Formula  Space group  Functional  Remark  Electron effective mass [m_e]
YGa2Cu3O6  C2/m  DFT-r2SCAN  -  0.55
tetragonal Ba4CaO5  #87  DFT-r2SCAN  doubtful  0.56